Q: What does r²SCAN give for monoclinic Ti₃GeSi₅ (space group C2)?
A: The magnetization M is 0.00 Bohr magnetons per atom.

Q: What does r²SCAN+U give for triclinic Sr₇CrTa₄V₄O₂₄ (space group P1)?
A: The magnetization M is 0.00 Bohr magnetons per atom.

Task: estimate the r²SCAN+rVV10 result for cubic KCu₃Ge₄Si₃S₁₂ (space group P4̄3n).
Answer: magnetization M 0.00 Bohr magnetons per atom

Task: estimate the r²SCAN+U+rVV10 result for triclinic NaGdTi₁₆Ge₁₄O₄₈ (space group P1) (remark: the magnetic order is undecided).
Answer: magnetization M 0.09 Bohr magnetons per atom